Simulation summary

Formula	Space group	Case	Functional	Defect formation energy (no ionic relaxation) [eV]
rock salt CaO	Fm-3m, cubic	neutral V$_\text{Ca}$ center, Ca-rich	r²SCAN	10.53